BLYP predicts that Li6P2Te7Se [Pm, No. 6] has a directional harmonic mean hole mass ⟨1/mh*⟩⁻¹ of 0.908 m0.

SevenNet-0 (machine-learned potential) gives SrPt2CuGa [I-4m2, No. 119] a cell volume per atom of 19.7 Å3/atom.

DFT (PBEsol) predicts that MgLa2PtO6 [P21/c, No. 14] has a lowest zone-center optical phonon frequency (negative if imaginary) of 78.34 cm⁻¹.

DFT (PBEsol) predicts that substitutional cadmium on the indium site in InSn3 [I4/mmm, No. 139] (1-in-9 replacement) has a DOS within ~0.4 eV of EF of 0.519 states/eV per atom.

DFT (PBEsol) gives a neutral Ga interstitial in ScGa3Al2N6 [R3] (48-atom cell) (remark: doubtful: the moment doesn't fit the electron count, so bands are partly filled on this k-mesh) a total magnetic moment per cell of 0.703 Bohr magnetons and a maximum atom-resolved spin moment of 0.042 Bohr magnetons.

r2SCAN meta-GGA predicts that the neutral vanadium vacancy in TiV2Si6 [C222, No. 21] (36 atoms per supercell, pure elements as reference) has an E_form of 3.81 eV.

r2SCAN meta-GGA gives substitutional palladium on the hafnium site (15-fold site) in Hf5Si3 [P-31m, No. 162] (1-in-30 replacement) a cell length a of 7.838 Å, a lattice constant c of 5.506 Å, an average of the 15 shortest interatomic distances from the doping site of 3.170 Å and a relative change in mean atomic volume of -0.469 %.

rMS-RPBEl gives a (100)-oriented surface of LiVF4 [Cmmm, No. 65] (d_slab = 9.6 Å) a magnetic moment of 0.33 μB/atom.

r2SCAN meta-GGA gives Ge substituting for Al (site 2 of 3) in Ru7CuAl6 [P4/mmm] (8.33% Ge) a DOS within ~0.4 eV of EF of 0.811 states/eV per atom.

LDA+SOC predicts that RuFeIr4 [Pmmm, No. 47] has a magnetic moment of 0.24 μB/atom.

HSE06 hybrid DFT predicts that the (11-20) surface of beta-SrCN2 [R-3m] (5.9 Å film) has an electron affinity (EA) of 1.29 eV.

r2SCAN meta-GGA gives a (11-20)-oriented surface of RuNi2Cu [P-6m2, No. 187] (d_slab = 3.8 Å) a calculated Eg of 0.00 eV.